Simulation summary

[LDA] AlN (wurtzite), Zn content 16.7% and Hf content 16.7% of cation sites, biaxially strained (+1%) (0001) film, single Al₃₂Zn₈Hf₈N₄₈ SQS, coherent polarization reversal through the layered hexagonal phase (remark: the same calculation in r2SCAN+rVV10 missed its lab check; real films switch at far lower fields): theoretical intrinsic coercivity from the steepest slope of the polarization-reversal path, forward = 21.6 MV/cm, ideal coercive field from the steepest point of the switching energy profile, backward = 21.4 MV/cm
[HISS] monoclinic ZrO₂, Ga_{Zr}, M_tot = 2 μ_B at q = +1, M_tot = 1 μ_B at q = 0, metastable state at q = 0 (remark: the same atoms are lower as another defect): total mass-weighted distortion ΔQ (+1/0) = 4.52 amu^½ Å, maximum atomic displacement between charge states +1 and 0 = 0.43 Å
[PBEsol on HSE06 geometries] ferroelectric orthorhombic HfO₂, Ti_{Hf}–Si_{Hf} complex, charge +1, spin 1/2, about C1 symmetry, nucleus: O with 3 Hf at 2.00 to 2.23 Å, 2.79 Å from the atom with the most spin (remark: a lower, rearranged state exists; the electron may be partly the host's own): isotropic hyperfine interaction with the oxygen-17 nucleus = -4.84 MHz, anisotropic ¹⁷O hyperfine coupling constant b (A∥ = a + 2b) = -8.74 MHz, e²qQ/h for ¹⁷O = 1.66 MHz, atomic spin population (Voronoi partitioning) = 0.054 electrons
[r2SCAN] cubic Nb (Im3̄m, cubic), decohesion at a (110) layer of interstitial hydrogen atoms, 1 H per 4 primitive in-plane unit cells (planar density 3.24 × 10¹⁴ cm⁻²), electrically neutral cell, fracture plane between layers initially 2.34 Å apart: unrelaxed E_sep (opening δ = 0.25 Å) = 0.242 J m-2, unrelaxed E_sep (opening δ = 0.45 Å) = 0.682 J m-2, unrelaxed E_sep (opening δ = 0.65 Å) = 1.212 J m-2, unrelaxed E_sep (opening δ = 0.9 Å) = 1.884 J m-2, unrelaxed E_sep (opening δ = 1.4 Å) = 2.983 J m-2, unrelaxed E_sep (opening δ = 2.2 Å) = 3.925 J m-2
[r²SCAN on HSE06 geometries] α-Al2O3 (R-3c), interstitial W, charge +2, spin 1, about S6 symmetry, nucleus: O with 4 Al at 1.81 to 1.98 Å, 4.47 Å from the atom with the most spin, mean of 6 alike: e²qQ/h for ¹⁷O = 2.09 MHz, atomic spin population (Voronoi partitioning) = 0.001 electrons
[r2SCAN] CuAu-I ordered InGaAs2 (P-4m2), Te on As's site, In and Ga in alternate (001) planes (the real alloy is mostly random), charge +1, atom: Ga with 3 As at 2.44 to 2.45 Å and 1 Te at 2.73 Å, 2.7 Å from the defect: ground-state q_Bader(Ga) = 0.67 e, change in Ga Bader charge relative to the perfect crystal = -0.01 e
[ωB97M-V//ωB97X-D3(BJ)] gas-phase dissociation Mg(OiPr)2⁺ → Mg(OiPr)⁺ (rearranged) + OiPr (remark: not checked against measurements): D(0 K) = 2.30 eV
[HSE06] InAl3As4 (P-43m), Si on In's site, an ordered alloy: closest silicon–arsenic distance, charge state +1 = 2.40 Å, silicon displacement from the lattice site in the +1 charge state = 0.02 Å, closest silicon–arsenic distance, charge state -1 = 2.41 Å, silicon displacement from the lattice site in the -1 charge state = 1.36 Å
[rev-vdW-DF2] bilayer of α-In2Se3-type In2Te3 (fourfold side down) in AbBcA BcCaB stacking, anion positions in capital letters, lowest atomic plane first (remark: not checked against measurements; rough, as the gap is nearly or fully closed; a layer's own planes slip at some shifts, so it may keep its form only by symmetry): dipole potential step (upper vacuum relative to lower vacuum) = -1383.4 mV, ω_shear (rigid layers) = 13.5 cm-1, LB mode frequency (rigid-layer approximation) = 17.7 cm-1
[ωB97M-V/SMD//B3LYP-D4] the aqueous cleavage of the Si-O bond of Si(OH)3-OH by OH⁻, 1 further explicit water, etchant at 1 mol/L, associative path (remark: this method missed its lab check; with so few waters the barrier may be far off): overall free-energy barrier ΔG‡ (25 °C, largest climb from the reactants or any earlier minimum) = 47.9 kJ/mol, per-bond log10 TST rate (rate in s⁻¹) for 1 M etchant at T = 25 °C = 4.4, log10 of the dilute-limit bimolecular TST rate constant per bond in M⁻¹ s⁻¹ at 25 °C = 9.2
[DD-PBE0 on HSE06 geometries] cubic diamond (C), Mg_{C}–B_{C} complex, charge +1, spin 1, about C3v symmetry, nucleus: Mg with 1 B at 1.87 Å and 11 C at 1.92 to 2.57 Å, part of the defect, 1.92 Å from the atom with the most spin (remark: the isotropic part lacks core polarization): isotropic hyperfine constant a(²⁵Mg) = 17.3 MHz, ²⁵Mg axial hyperfine parameter b (A∥ = a + 2b) = 2.44 MHz
[r²SCAN molecular dynamics] (100) germanium substrate, originally bare with buckled dimers in a p(2×2) pattern, that has taken up 15.6 × 10¹⁴ F atoms cm⁻², recoil ejection of F from the surface, one trajectory with 6.694 eV imparted along the outward normal to the topmost atom, F, held to the surface by 1 F-Ge bond, 1.28 nm² surface cell at 0 K: kinetic energy of F along the surface normal at t = 6.74 fs = 5.45 eV, kinetic energy of F along the surface normal at t = 14.52 fs = 3.64 eV, kinetic energy of F along the surface normal at t = 23.94 fs = 2.28 eV, kinetic energy of F along the surface normal at t = 35.11 fs = 1.55 eV, kinetic energy of F along the surface normal at t = 47.77 fs = 1.17 eV, kinetic energy of F along the surface normal at t = 63.93 fs = 0.94 eV
[ωB97M-V/SMD//B3LYP-D4] F⁻ attack on a Ti(OH)₃-OTi(OH)₃ cluster representing TiO₂ with Ti–O bond rupture in aqueous medium, 6 additional explicit water molecules, 1 M etchant, pathway in which the metal first binds the incoming group (remark: this method missed its lab check; the metal has fewer neighbors than in many solids, so may react far more easily than its film; the metal may hold too few waters; ωB97M-V's barriers on metals are below measured ones; forms with a further bridge, which can be much lower, were left out): overall free-energy barrier ΔG‡ (25 °C, largest climb from the reactants or any earlier minimum) = 36.2 kJ/mol, per-bond log10 TST rate (rate in s⁻¹) for 1 M etchant at T = 25 °C = 6.5
[HSE06] H_i defect in amorphous In-Sn oxide, cation ratio In:Sn = 1:1, site-averaged value (remark: a learned potential made the glass; not checked against measurements; the RPA puts such levels lower in energy; some of its traps are shallow in r2SCAN, and may ionise in a larger cell): transition level (+/−) below Ec = -0.94 eV, (+1/-1) charge transition level below the conduction band minimum, after any downhill hop in each charge state = -0.97 eV
[HSE06 ΔSCF on r²SCAN+rVV10 geometries] clean GaN(101̄0), C atom (bonded to H, O and 2 C) of intact adsorbed AlMe2(OiPr), 1.01 nm⁻² coverage (remark: not checked against measurements; at best metastable, as a reacted form is lower): C 1s XPS chemical shift vs. C bonded to H, O and 2 C in gaseous dimethylaluminium isopropoxide = -0.54 eV
[PBE0-D3(BJ)//ωB97X-D3(BJ)] gas-phase reaction CoCp2 + SiCl(OSiH3)3 → CoCpCl + Si(OSiH3)3(cyclo[CHCHCHCHCH]), second reactant: a molecular model of a chloride; surface modeled: silica (remark: not checked against measurements): enthalpy of activation at 298 K relative to the separated reactants on the quartet path = 111.5 kJ/mol